First-principles data

titanium cobalt iridium silicide TiCo2IrSi5 (P3m1), ε_biax = -1% in the (0001) plane / hybrid DFT (HSE06) / DOS near EF (about ±0.2 eV): 0.351 states/eV per atom